Compound; Symmetry; System; Theory; Result; experiment
bismuth oxide Bi2O3; Iba2; -; r2SCAN+rVV10; "shear modulus 28 GPa; Young's modulus 67 GPa"; Bi2O3 (β (tetragonal)): Young's modulus = 90 GPa (490 nm film on fused quartz, (021) oriented, nanoindentation)
rock-salt ScS; Fm-3m; -; GGA-PBEsol; magnetic moment 0.0 μB/atom; -
MgSnAsP; I212121; -; ensemble Monte Carlo (on r2SCAN's valleys corrected by HSE06); "fall of the electrons' velocity between the field of its maximum and twice that field 32 %; maximum drift velocity of electrons 1.70 10⁷ cm/s; field at which electrons reach 90% of their maximum velocity 12 kV/cm; electron mobility along the field by Monte Carlo 2100 cm²/(V s); field at the electrons' peak velocity 17 kV/cm; mean energy of electrons at 100 kV/cm 0.465 eV"; -
ZnGa4P4S; Imm2; -; r2SCAN+rVV10; lattice thermal conductivity in its best direction at 300 K by the Boltzmann equation in r2SCAN 39.87 W/(m K); -
sodium nickel cobalt oxide Na2Ni5CoO12; P2/m; -; r2SCAN+U; "density 4.32 g/cm³; energy above competing phases 11 meV/atom"; -
CuPS; Pnma; (100) surface; r2SCAN+rVV10; surface energy 0.7 J/m2; -
Cu2InBSe4; I-4; -; r2SCAN's bands fitted to HSE06's (with spin-orbit coupling); band gap of the bands used, in HSE06 with spin-orbit coupling 1.63 eV; -
pyrochlore Y2Ge2O7; Fd-3m; temperature: 300; Boltzmann equation in r2SCAN; "mean lattice thermal conductivity at 300 K by the Boltzmann equation in r2SCAN 7.79 W/(m K); lattice thermal conductivity in r2SCAN at 300 K in the worst direction 7.80 W/(m K); ratio of the best direction's lattice thermal conductivity to the worst's at 300 K by the Boltzmann equation in r2SCAN 1.00; mean width of the phonons, as a share of their frequency, at 300 K by the Boltzmann equation in r2SCAN 2.31 %; share of the lattice thermal conductivity that is tunnelling between modes at 300 K by the Boltzmann equation in r2SCAN 7.50 %"; -
AgAsS2; Cc; -; r2SCAN+rVV10 with the gap of HSE06, with independent particles; highest principal refractive index at 1550 nm 3.55; -
cadmium zinc oxide CdZnO2; Pmc21; -; HSE06 hybrid DFT; computed least direct gap 1.65 eV; -
barium silver aluminum arsenide BaAgAlAs2; Cccm; -; HSE06 hybrid DFT; formation energy -0.8 eV/atom; -
rubidium rhenium oxide Rb3ReO5; P21/c; -; r2SCAN0; formation energy -1.8 eV/atom; -
cadmium palladium oxide CdPdO3; R-3; -; r2SCAN+rVV10; "density 7.35 g/cm³; energy above competing phases 46 meV/atom; cohesive energy 3.72 eV/atom"; -
scandium nickel carbide Sc3NiC4; Immm; -; DFT-LDA; magnetic moment 0.0 μB/atom; -
strontium titanium oxide Sr3Ti3O8; Pmmm; double counting: following, bands: r2scan, kelvin: 600, wavelength: 633; r2SCAN+DMFT at 600 K with no U on the anions, paramagnetic, from the conductivity under 0.5 eV; plasma energy of the conductivity under 0.5 eV by DMFT 2.52 eV; -
Ni2Al2GeSi; Pnma; -; r2SCAN meta-GGA; magnetic moment 0.0 μB/atom; -